Calculated properties

## Hf3NiC (space group Cmcm), (130) surface, no spin
DFT-r2SCAN results
electron work function: 3.9 eV

## Mn2Pd3 (space group I4/mmm), (107) surface
DFT-r2SCAN results
electron work function: 4.5 eV